According to rev-vdW-DF2, rock-salt YbS (space group Fm-3m) (remark: the same as its TO mode, since it is a metal in this method) has a longitudinal optical phonon frequency at the Γ point of 230 cm-1. In experiments on it, the zone-centre LO phonon is 276 cm⁻¹ (77 K, IR).
At the PBE+D3 level, Y3Ga5O12 (space group Ia-3d) shows a total (electronic + ionic) dielectric constant of 13.6. When Y3Ga5O12 (Ia-3d) is measured, the static permittivity is 11.56 (ceramic, sintered at 1500 C).
At the revPBE+D3 level, cubic CuF (space group F-43m) shows a cell volume per atom of 14.2 Å^3/atom.
At the vdW-DF-cx level, cubic LiF (space group Fm-3m) shows a ΔE_f of -3.01 eV/atom. As measured, it has a formation enthalpy of -145.57 kcal/mol (298 K).